{"formula": "amorphous Al2O3-La2O3-Nb2O5 (27 mol% La2O3 and 12 mol% Nb2O5, balance Al2O3)", "xc": "r²SCAN+rVV10", "remark": "a learned potential made the glass", "Cahill-Watson-Pohl minimum thermal conductivity at T = 300 K [W/mK]": 1.0, "high-temperature limit of the Cahill-Pohl minimum thermal conductivity [W/mK]": 1.2, "compressional wave velocity [km/s]": 5.90, "transverse speed of sound [km/s]": 3.03}
{"formula": "amorphous Hf0.47Si0.31Zr0.22O2", "xc": "r²SCAN+rVV10", "remark": "a learned potential made the glass", "Cahill-Watson-Pohl minimum thermal conductivity at T = 300 K [W/mK]": 0.96, "high-temperature limit of the Cahill-Pohl minimum thermal conductivity [W/mK]": 1.1, "compressional wave velocity [km/s]": 5.02, "transverse speed of sound [km/s]": 2.75}
{"formula": "amorphous Sn73Zr27 oxide", "xc": "r²SCAN+rVV10", "remark": "a learned potential made the glass", "Cahill-Watson-Pohl minimum thermal conductivity at T = 300 K [W/mK]": 0.98, "high-temperature limit of the Cahill-Pohl minimum thermal conductivity [W/mK]": 1.1, "compressional wave velocity [km/s]": 5.43, "transverse speed of sound [km/s]": 2.84}
{"formula": "amorphous In78Al13Si9 oxide", "xc": "r²SCAN+rVV10", "remark": "a learned potential made the glass", "Cahill-Watson-Pohl minimum thermal conductivity at T = 300 K [W/mK]": 0.92, "high-temperature limit of the Cahill-Pohl minimum thermal conductivity [W/mK]": 1.0, "compressional wave velocity [km/s]": 5.11, "transverse speed of sound [km/s]": 2.57}
{"formula": "amorphous SiO2-TiO2-Nb2O5 (36.5 mol% TiO2 and 17.6 mol% Nb2O5, balance SiO2)", "xc": "r²SCAN+rVV10", "remark": "a learned potential made the glass", "Cahill-Watson-Pohl minimum thermal conductivity at T = 300 K [W/mK]": 0.92, "high-temperature limit of the Cahill-Pohl minimum thermal conductivity [W/mK]": 1.0, "compressional wave velocity [km/s]": 4.91, "transverse speed of sound [km/s]": 2.91}
{"formula": "amorphous SnO2-ZnO-SiO2-In2O3 (23.2 mol% ZnO, 15.8 mol% SiO2 and 5.3 mol% In2O3, balance SnO2)", "xc": "r²SCAN+rVV10", "remark": "a learned potential made the glass", "Cahill-Watson-Pohl minimum thermal conductivity at T = 300 K [W/mK]": 0.96, "high-temperature limit of the Cahill-Pohl minimum thermal conductivity [W/mK]": 1.1, "compressional wave velocity [km/s]": 5.13, "transverse speed of sound [km/s]": 2.66}
{"formula": "amorphous C50Si33N17 at 2.460 g/cm³", "xc": "r²SCAN+rVV10", "remark": "a learned potential made the glass", "Cahill-Watson-Pohl minimum thermal conductivity at T = 300 K [W/mK]": 1.5, "high-temperature limit of the Cahill-Pohl minimum thermal conductivity [W/mK]": 2.2, "compressional wave velocity [km/s]": 9.71, "transverse speed of sound [km/s]": 5.60}
{"formula": "amorphous Sb50As17Se33", "xc": "r²SCAN+rVV10", "remark": "a learned potential made the glass; its conductivities tend to be high", "Cahill-Watson-Pohl minimum thermal conductivity at T = 300 K [W/mK]": 0.31, "high-temperature limit of the Cahill-Pohl minimum thermal conductivity [W/mK]": 0.31, "compressional wave velocity [km/s]": 2.54, "transverse speed of sound [km/s]": 1.40}
{"formula": "amorphous ZnO-SnO2-In2O3-Ga2O3 (37.3 mol% SnO2, 18 mol% In2O3 and 6.2 mol% Ga2O3, balance ZnO)", "xc": "r²SCAN+rVV10", "remark": "a learned potential made the glass", "Cahill-Watson-Pohl minimum thermal conductivity at T = 300 K [W/mK]": 0.94, "high-temperature limit of the Cahill-Pohl minimum thermal conductivity [W/mK]": 1.1, "compressional wave velocity [km/s]": 5.19, "transverse speed of sound [km/s]": 2.55}
{"formula": "amorphous Ta2O5-Bi2O3-TiO2 (29.3 mol% Bi2O3 and 27.6 mol% TiO2, balance Ta2O5)", "xc": "r²SCAN+rVV10", "remark": "a learned potential made the glass", "Cahill-Watson-Pohl minimum thermal conductivity at T = 300 K [W/mK]": 0.68, "high-temperature limit of the Cahill-Pohl minimum thermal conductivity [W/mK]": 0.72, "compressional wave velocity [km/s]": 3.63, "transverse speed of sound [km/s]": 1.94}
{"formula": "amorphous C–H (80 at.% C and 20 at.% H, mass density 2.796 g cm⁻³)", "xc": "r²SCAN+rVV10", "remark": "a learned potential made the glass; the glass is under strong stress", "Cahill-Watson-Pohl minimum thermal conductivity at T = 300 K [W/mK]": 1.9, "high-temperature limit of the Cahill-Pohl minimum thermal conductivity [W/mK]": 5.6, "compressional wave velocity [km/s]": 14.8, "transverse speed of sound [km/s]": 8.98}
{"formula": "amorphous Se57Ge43", "xc": "r²SCAN+rVV10", "remark": "a learned potential made the glass; its conductivities tend to be high", "Cahill-Watson-Pohl minimum thermal conductivity at T = 300 K [W/mK]": 0.33, "high-temperature limit of the Cahill-Pohl minimum thermal conductivity [W/mK]": 0.34, "compressional wave velocity [km/s]": 2.61, "transverse speed of sound [km/s]": 1.45}